Computed values

At the r2SCAN level, P_Si at the NiSi(001)/Si(001) interface (1.12×10¹⁴ per cm²) (remark: an idealized interface; this method failed its lab check) shows an electron Schottky barrier height shift, doped minus undoped of -0.14 eV.
According to r2SCAN, Pt_Ni at the NiGe(001)/Ge(001) interface (1.03×10¹⁴ per cm²) (remark: the Fermi level reaches a band edge; an idealized interface; this method failed its lab check) has an electron Schottky barrier height shift, doped minus undoped of 0.00 eV.